Calculated properties

According to r2SCAN, amorphous HfO2–SiO2–ZrO2–TeO2 (64 mol% HfO2, 10 mol% SiO2, 9 mol% ZrO2, 17 mol% TeO2) (remark: a learned potential made the glass) has a static dielectric constant ε0 of 16.6.
At the r2SCAN level, amorphous Ge33Te61Se6 (at.%) (remark: a learned potential made the glass) shows a static dielectric constant ε0 of 29.4.
According to r2SCAN, amorphous ZrO2–Ta2O5–Lu2O3 (69.3 mol% ZrO2, 26.1 mol% Ta2O5, 4.6 mol% Lu2O3) (remark: a learned potential made the glass) has a static dielectric constant ε0 of 21.5.
At the r2SCAN level, amorphous La2O3–TiO2–ZrO2 (23.5 mol% La2O3, 40.7 mol% TiO2, 35.8 mol% ZrO2) (remark: a learned potential made the glass) shows a static dielectric constant ε0 of 23.9.
At the r2SCAN level, amorphous La2O3–SiO2–TeO2 (17.6 mol% La2O3, 17.6 mol% SiO2, 64.7 mol% TeO2) (remark: a learned potential made the glass) shows a static dielectric constant ε0 of 17.2.
At the r2SCAN level, amorphous Al2O3–MgO–TiO2–HfO2 (26.6 mol% Al2O3, 43 mol% MgO, 20.3 mol% TiO2, 10.1 mol% HfO2) (remark: a learned potential made the glass) shows a static dielectric constant ε0 of 11.6.
According to r2SCAN, amorphous ZnO–Ga2O3–SnO2 (66.7 mol% ZnO, 14.9 mol% Ga2O3, 18.4 mol% SnO2) (remark: a learned potential made the glass) has a static dielectric constant ε0 of 12.6.
According to r2SCAN, amorphous Hf0.38Zr0.29La0.21Mg0.12O0.89N0.59 (remark: a learned potential made the glass) has a static dielectric constant ε0 of 24.1.
At the r2SCAN level, amorphous SnO2–In2O3–ZnO (51.8 mol% SnO2, 17.6 mol% In2O3, 30.6 mol% ZnO) (remark: a learned potential made the glass) shows a static dielectric constant ε0 of 14.4.
According to r2SCAN, amorphous Hf72Mg28 oxide (remark: a learned potential made the glass) has a static dielectric constant ε0 of 17.7.
At the r2SCAN level, amorphous Si0.63Al0.37O0.87N0.63 (remark: a learned potential made the glass) shows a static dielectric constant ε0 of 8.12.
At the r2SCAN level, amorphous ZnO–In2O3–SiO2 (52.8 mol% ZnO, 22.7 mol% In2O3, 24.5 mol% SiO2) (remark: a learned potential made the glass) shows a static dielectric constant ε0 of 12.6.